crystal; symmetry; case; method; remark; result; expt.
zircon-type ScPO4; I41/amd; -0.5% biaxial strain in the (001) plane; rSCAN; -; hole effective mass mh* harmonically averaged over directions 2.335 m_0; -
trigonal CSi; P3m1, #156; ε_biax = -3% in the (101̄0) plane; PBE+D3(BJ); -; hole effective mass mh* harmonically averaged over directions 0.574 m_0; unstrained CSi (4H, P63mc): hole mass 1 m_e (300 K)
tetragonal Ag₂BaGeS₄; I4̄2m, #121; ε_biax = +1% in the (001) plane; DFT-PBEsol; -; "hole effective mass mh* harmonically averaged over directions 0.476 m_0; strain energy per atom 1.275 meV per atom; average of the two in-plane principal stresses (tension taken as positive) 0.949 GPa"; -
orthorhombic C₁₄GeSn; Imm2, #44; -; GFN1-xTB (tight binding); -; hole effective mass mh* harmonically averaged over directions 0.905 m_0; -
ZrSi4GeN8; I-4; -0.8% biaxial strain in the (001) plane; DFT-r2SCAN; doubtful; hole effective mass mh* harmonically averaged over directions 1.991 m_0; -
InGa2AlS6; R3; -; DFT-PBEsol; -; hole effective mass mh* harmonically averaged over directions 0.608 m_0; -
Al4PAs3; Amm2; -; DFT-PBEsol; -; hole effective mass mh* harmonically averaged over directions 0.255 m_0; -
orthorhombic GeO₆Si₂; C222, #21; uniaxial [100] strain of +0.5%; DFT-PBE; doubtful; hole effective mass mh* harmonically averaged over directions 2.801 m_0; -
monoclinic InO₇ScSi₂; C2, #5; ε_biax = -2% in the (010) plane; DFT-PBEsol; -; "hole effective mass mh* harmonically averaged over directions 2.220 m_0; strain energy per atom 7.717 meV per atom; average of the two in-plane principal stresses (tension taken as positive) -4.999 GPa"; -
tetragonal I₂K₄O; I4/mmm, #139; ε_biax = -1% in the (100) plane; DFT-PBE; doubtful: the differences between the cells may be largely numerical noise or rounding; hole effective mass mh* harmonically averaged over directions 1.704 m_0; -
Pb2ZrTiO6; P4mm; -; AM05; -; hole effective mass mh* harmonically averaged over directions 0.518 m_0; -
cubic Cs₂GeI₆Pb; Fm3̄m, #225; -; r2SCAN+rVV10; -; hole effective mass mh* harmonically averaged over directions 0.088 m_0; -